Simulation summary

compound  space group  case  theory  effective mass of electrons [mₑ]
As2 B4 In1 N3  Cm, no. 8  -  r2SCAN+rVV10  0.47
La2ScAlO6  I4/m  +2% uniaxial strain along [100]  DFT (PBEsol)  0.69